* In₂PSb (#122): r2SCAN mean atomic volume 30 Å³/atom
* Ga₂Al₂BSb₅ (#160): r2SCAN+rVV10 mean atomic volume 27 Å³/atom
* VPd (#123): PBEsol+DMFT computed E_gap 0.0 eV
* Na₂TlBiBr₆ (#146): r2SCAN mean high-frequency relative permittivity 3.743, orientationally averaged refractive index in the long-wavelength limit 1.935, birefringence n_∥ − n_⊥ relative to the optic axis 0.003
* Sc₄O₄IBr₃ (#8): HSE06+D3(BJ) (remark: doubtful) hole effective mass m_h* harmonically averaged over directions 0.695 m_0
* HfIrCuAl (F-43m): MACE-MPA-0 (machine-learned potential) compression modulus 177 GPa
* NbMoB₂ (#38): HSE06 computed E_gap 0.0 eV
* NaKTe (P-62m): DD-RSH-CAM computed minimum vertical band gap 2.373 eV